## aqueous-phase reaction of OH⁻ with Si(OH)2F-SiH3 (Si cluster model) that breaks the Si-Si bond, 1 M etchant, 3 more waters treated explicitly, associative channel
LC-ωPBE-D3(BJ)/SMD//B3LYP-D4 results
remark: this method missed its lab check
Gibbs free energy change from the separated reactants to the product complex at 25 °C: -121.2 kJ mol⁻¹